First-principles data

Crystal	Space group	System	Functional	Remark	Density of states within about 0.2 eV of the Fermi level [states/eV per atom]
TiSTe	P3m1	sheet, 3 layers	rVV10	doubtful	0.396
FeNiB2	P21/m	(010) surface, 9.0 Å film	PBEsol	doubtful	0.486